crystal & case & functional & remark & result \\
\hline
the second transition state in the aqueous cleavage of the Ta-O bond of TaO(OH)2-OTaO(OH)2 (a cluster model of Ta2O5) by HF & 2 further explicit waters, etchant at 1 mol/L, a path on which the metal first binds the new group; at this point: Ta-O breaks & ωB97M-V/SMD//B3LYP-D4 & the vibrations don't confirm a saddle & Wiberg bond order (WBO) of the tantalum–oxygen bond to the leaving group 0.04; IAO atomic charge at the Ta centre 2.09 e; IAO-derived partial atomic charge on the O being displaced -0.80 e \\
intermediate state in Ta-O bond cleavage by F⁻(aq) in Ta$_2$O$_5$ modeled as the cluster TaO(OH)$_2$-OTaO(OH)$_2$ & no further explicit waters, etchant at 1 mol/L, a path on which the metal first binds the new group; at this point: with the bond whole and a new group other than water on the metal & ωB97M-V/SMD//B3LYP-D4 & - & Wiberg bond order (WBO) of the tantalum–oxygen bond to the leaving group 0.64; IAO atomic charge at the Ta centre 1.97 e; IAO-derived partial atomic charge on the O being displaced -0.85 e; Wiberg bond order of the new Ta–F bond 0.59 \\